BaSrTi2O6 [P4/mmm] (+3.6% biaxial strain in the (110) plane, other dimensions held) was studied in PBEsol, where its energy relative to the unstrained cell equals 36.99 meV/atom and its mean in-plane stress, positive in tension equals 12.57 GPa.

orthorhombic ordered Mg0.5Zn0.5O [Pmc21, no. 26] (+1.5% [001]/[100] shear strain) was studied in rigid-ion Morse (force field), where its energy relative to the unstrained cell equals 0.341 meV/atom and its shear stress equals 0.613 GPa.

hexagonal WZrS4 [P-6m2, no. 187] (under biaxial strain of +3% in the (0001) plane) was studied in PBE+D3(BJ), where its energy relative to the unstrained cell equals 25.03 meV/atom and its mean in-plane stress, positive in tension equals 6.543 GPa.

Within PET-OMAD-S (machine-learned potential), hexagonal Ta4Ru2C3N3 [P-62m, no. 189] (under biaxial strain of +3% in the (10-10) plane) is found to have an energy relative to the unstrained cell of 33.24 meV/atom and a mean in-plane stress, positive in tension of 16.21 GPa.

ScTaO4 [Cmmm] (-1% biaxial strain in the (100) plane) was studied in PBEsol, where its energy relative to the unstrained cell equals 4.042 meV/atom and its mean in-plane stress, positive in tension equals -5.183 GPa.

monoclinic ordered CuInS1.5Se0.5 [C2, no. 5] (under biaxial strain of -1.5% in the (001) plane) was studied in PBEsol, where its energy relative to the unstrained cell equals 3.028 meV/atom and its mean in-plane stress, positive in tension equals -1.445 GPa.

Within PBEsol, rhombohedral ordered Ge2.5Si0.5N4 [R-3m, no. 166] (under biaxial strain of -2.4% in the (0001) plane) is found to have an energy relative to the unstrained cell of 23.31 meV/atom and a mean in-plane stress, positive in tension of -16.78 GPa.

Within PET-OMat-S (machine-learned potential), TaSi5C6 [P3m1] (+3% biaxial strain in the (0001) plane) is found to have an energy relative to the unstrained cell of 28.98 meV/atom and a mean in-plane stress, positive in tension of 12.95 GPa.

hexagonal CsLuS2 [P63/mmc, no. 194] (under biaxial strain of +1.5% in the (0001) plane) was studied in PBEsol, where its energy relative to the unstrained cell equals 3.317 meV/atom and its mean in-plane stress, positive in tension equals 1.396 GPa.

alpha-Sr3P2O8 [R-3m, no. 166] (under biaxial strain of +0.8% in the (0001) plane) was studied in MACE-MPA-0 (machine-learned potential), where its energy relative to the unstrained cell equals 0.881 meV/atom and its mean in-plane stress, positive in tension equals 1.318 GPa.

monoclinic Ga2Al2GeO8 [C2/m, no. 12] (+2.4% uniaxial deformation along [001]) was studied in PBE, where its energy relative to the unstrained cell equals 4.008 meV/atom and its uniaxial stress, positive in tension equals 5.053 GPa.

Within rev-vdW-DF2, Mo2SSe2Te [Pm] (-3% uniaxial strain along [010]) is found to have an energy relative to the unstrained cell of 10.55 meV/atom and a uniaxial stress, positive in tension of -5.434 GPa.

Mg2Zn3O5 [R3m] (+1.6% biaxial strain in the (0001) plane) was studied in rigid-ion Morse (force field), where its energy relative to the unstrained cell equals 4.415 meV/atom and its mean in-plane stress, positive in tension equals 3.681 GPa.

B-Ta2O5 [C2/c, no. 15] (under biaxial strain of -1.2% in the (001) plane) was studied in PBEsol, where its energy relative to the unstrained cell equals 3.265 meV/atom and its mean in-plane stress, positive in tension equals -3.351 GPa.

6H-SiC [P63mc] (-1.2% biaxial strain in the (11-20) plane) was studied in PET-OMat-S (machine-learned potential), where its energy relative to the unstrained cell equals 5.196 meV/atom and its mean in-plane stress, positive in tension equals -6.659 GPa.

Within rigid-ion Morse (force field), triclinic Li4GeO4 [P-1, no. 2] (under biaxial strain of -2% in the (001) plane) is found to have an energy relative to the unstrained cell of 3.216 meV/atom and a mean in-plane stress, positive in tension of -2.477 GPa.

Within PBEsol+D3(BJ), tetragonal ordered Sn0.75Si0.25 [P-4m2, no. 115] (-0.8% uniaxial deformation along [110]) is found to have an energy relative to the unstrained cell of 0.279 meV/atom and a uniaxial stress, positive in tension of -0.396 GPa.

monoclinic ordered Ga0.5Al0.5As0.5P0.5 [Cm, no. 8] (-1.5% uniaxial deformation along [100]) was studied in PET-OMat-S (machine-learned potential), where its energy relative to the unstrained cell equals 1.761 meV/atom and its uniaxial stress, positive in tension equals -1.690 GPa.

monoclinic Ge9SnSi2 [Cm, no. 8] (+1.5% uniaxial deformation along [010]) was studied in PET-OMat-S (machine-learned potential), where its energy relative to the unstrained cell equals 1.630 meV/atom and its uniaxial stress, positive in tension equals 1.461 GPa.

Within PET-OMAD-S (machine-learned potential), Si5C4Ge [Cm] (+1% uniaxial strain along [100]) is found to have an energy relative to the unstrained cell of 1.380 meV/atom and a uniaxial stress, positive in tension of 3.604 GPa.

Within EAM (force field), orthorhombic Fe4CoPdNi2 [Amm2, no. 38] (under biaxial strain of +1.5% in the (001) plane) is found to have an energy relative to the unstrained cell of 3.115 meV/atom and a mean in-plane stress, positive in tension of 2.732 GPa.

monoclinic ordered Sn0.25Si0.25Ge0.5 [C2/m, no. 12] ((001) biaxial strain, ε_∥ = +2%, ε_⊥ = 0) was studied in PBE, where its energy relative to the unstrained cell equals 8.138 meV/atom and its mean in-plane stress, positive in tension equals 2.491 GPa.

Within PBE, rhombohedral In6AlAs4Sb3 [R3m, no. 160] (under biaxial strain of +1% in the (0001) plane) is found to have an energy relative to the unstrained cell of 1.825 meV/atom and a mean in-plane stress, positive in tension of 0.913 GPa.

Within PW91, rock-salt BaS [Fm-3m, no. 225] (+2% strain along [110], no Poisson relaxation) is found to have an energy relative to the unstrained cell of 2.863 meV/atom and a uniaxial stress, positive in tension of 1.400 GPa.